Computed values

Formula  Symmetry  Theory  Result
LiRh2Ge  #225  r²SCAN  compression modulus 188 GPa
C26H24N6O4  P-1  r2SCAN+rVV10  C 2p orbital occupancy per atom 2.7; occupied C 2p band center relative to the valence band maximum -4.97 eV; H 1s orbital occupancy per atom 0.6; occupied H 1s band center relative to the valence band maximum -6.35 eV; O 2p orbital occupancy per atom 4.7; occupied O 2p band center relative to the valence band maximum -3.70 eV
Ca2Pt2Sb  #15  r²SCAN  color coordinate L* 73; CIELAB a* -1; b* coordinate in CIELAB colour space 1; metric chroma C*ab 1
Sr2MgPd4Zn3  P-4m2  r²SCAN  color coordinate L* 85; CIELAB a* -1; b* coordinate in CIELAB colour space 12; metric chroma C*ab 13
Tm3Ru2Ge3  #63  r²SCAN  Ge 4p orbital occupancy per atom 2.9; barycentre of the filled part of the Ge 4p band referenced to the Fermi energy -3.08 eV
Cu3P2S8  #164  HSE06  largest magnitude of the magnetisation integrated over one Cu-centred atomic sphere 0.48 μB; largest magnitude of the magnetisation integrated over one S-centred atomic sphere 0.15 μB
Fr3SeF7  #127  r²SCAN  principal EFG component Vzz at the Se site -0.66 ×10²¹ V/m²; asymmetry parameter of the electric field gradient at Se 0.79
Sm3WO6(BO3)  #173  r2SCAN shifted to the HSE06 gap  ordinary refractive index at 589 nm 2.04; refractive index along the c axis at 589 nm 2.08
ScRhGa3  Pm-3m  r²SCAN  shear modulus of elasticity 57.1 GPa; tensile modulus 149 GPa; lateral contraction ratio ν 0.30; D_calc 7.39 g/cm³; bulk modulus (K) 125 GPa; universal anisotropy 0.50
EuAl2AmO6  Imm2  r²SCAN  magnetic moment per atom 1.20 μB per atom
Hf4FeCoP2  #6  r²SCAN  elastic constant C11 306 GPa; elastic constant C12 114 GPa; elastic constant C13 91.3 GPa; elastic constant C22 259 GPa; elastic constant C23 128 GPa; elastic constant C33 253 GPa
HoSCl  Pmmn  r2SCAN+rVV10 shifted to the HSE06 gap  refractive index n (λ → ∞) 2.09; ε∞ 4.38; refractive index at 589 nm 2.17; long-wavelength birefringence 0.176; birefringence value (Δn) at λ = 589 nm 0.220; Abbe value 20
ScZrNi4Al2  #187  r²SCAN  shear modulus of elasticity 53.4 GPa; tensile modulus 143 GPa; lateral contraction ratio ν 0.33; D_calc 6.12 g/cm³; bulk modulus (K) 142 GPa; universal anisotropy 0.02
PdZn2  #15  r²SCAN  elastic constant C44 12.9 GPa; elastic constant C55 0.9 GPa; elastic constant C66 41.1 GPa; elastic constant C15 1.4 GPa; elastic constant C25 5.8 GPa; elastic constant C35 -4.4 GPa
Pd2Zn3Al2  #12  r²SCAN  elastic constant C11 234 GPa; elastic constant C12 113 GPa; elastic constant C13 71.1 GPa; elastic constant C22 163 GPa; elastic constant C23 140 GPa; elastic constant C33 193 GPa
YVS4  #2  r2SCAN+rVV10  hole effective mass at 11° from [10−1] 1.5 mₑ; hole effective mass at 18° from [101] 2.4 mₑ; hole mass 16° off the (010) normal 3.5 mₑ
Ca2LaCu2GaO7  P1  r2SCAN+U  E_hull 40 meV per atom; D_calc 5.29 g/cm³
Pd3SbO8  #166  r²SCAN  O 2p orbital occupancy per atom 4.8; barycentre of the filled part of the O 2p band referenced to the Fermi energy -4.76 eV
VS2F5  #1  r2SCAN+U+rVV10  magnetic moment per atom 0.00 μB per atom
C40H16Br2N8O2  C2  r2SCAN+rVV10  m*_DOS (electrons) 3.4 mₑ; effective conduction band density of states (300 K) 1.6e+20 cm^-3; energy difference between the first and second conduction bands 0.04 eV; mh 43 mₑ; DOS effective mass m*_DOS (holes) 11 mₑ; effective density of states at the valence band edge at 300 K 8.7e+20 cm^-3
Ti3Ni4Ga  P4/mmm  r²SCAN  Ti 3d partial density of states at the Fermi level per eV per Ti atom 1.33; Ni 3d partial density of states at the Fermi level per eV per Ni atom 0.67; Ga 4s partial density of states at the Fermi level per eV per Ga atom 0.033; Ga 4p partial density of states at the Fermi level per eV per Ga atom 0.30
RbLiMoCl6  #5  r2SCAN+U+rVV10  electron effective mass me* at 7° to [101] 12 mₑ
Rb2CaZn2O4  C2/m  r²SCAN  Rb 4p orbital occupancy per atom 6.0; occupied Rb 4p band center relative to the valence band maximum -10.38 eV; Zn 3d orbital occupancy per atom 9.9; occupied Zn 3d band center relative to the valence band maximum -5.03 eV; O 2p orbital occupancy per atom 5.4; occupied O 2p band center relative to the valence band maximum -1.64 eV
Pd2Cu3Au3  #71  r²SCAN  R at λ = 450 nm 54 %; R at λ = 550 nm 62 %; R at λ = 633 nm 67 %; R at λ = 650 nm 67 %